Calculated properties

[DFT-r2SCAN] ScHfZr2 (space group R3m): reflectance (450 nm) = 53 %, reflectance (550 nm) = 56 %, reflectance (633 nm) = 58 %, reflectance (650 nm) = 58 %
[DFT-r2SCAN] Sc3NiIr2Sn3 (space group P-62m): reflectance (450 nm) = 46 %, reflectance (550 nm) = 46 %, reflectance (633 nm) = 50 %, reflectance (650 nm) = 51 %
[DFT-r2SCAN] tetragonal CoSrGe3 (space group I4mm, No. 107): reflectance (450 nm) = 51 %, reflectance (550 nm) = 50 %, reflectance (633 nm) = 52 %, reflectance (650 nm) = 54 %
[DFT-r2SCAN] V3AlB4 (space group Pmmm): reflectance (450 nm) = 48 %, reflectance (550 nm) = 53 %, reflectance (633 nm) = 50 %, reflectance (650 nm) = 49 %